Sr2TiO4(001) on top of Cu3NbSe4(100) was studied in r2SCAN+rVV10, where its shortest distance across equals 1.82 Å. Immm V3B4(001) on Pm-3m BaZrO3(100) was studied in r2SCAN+rVV10 (remark: this method failed a lab check: work of separation), where its work of separation equals 3.89 J/m². NaCl(100) on top of CuGaS2(110), lattice match 2 was studied in r2SCAN+rVV10, where its work of separation equals 0.318 J/m², its shortest distance across equals 2.44 Å and its interface dipole equals -1.35 eV. Pm-3m TlBr(110) on Fd-3m Si(110) was studied in r2SCAN+rVV10, where its work of separation equals 0.856 J/m², its shortest distance across equals 2.41 Å and its interface dipole equals -1.09 eV.